DFT results

[r2SCAN+rVV10] a-Al2O3 (7.2 F/nm²), surface O atom (bonded to 2 Al; 2.3 Å below the adsorbate-free surface's top heavy atom) beside reacted InMe3 (split into C2H6In (on F) and CH3 (on Al)), adsorbate coverage of 0.90 per nm² (remark: one small patch, and a learned potential made the glass; the surface is metastable, as it has a lower form; other products may be lower): shortest bond length O-Al = 1.69 Å, longest bond length O-Al = 1.75 Å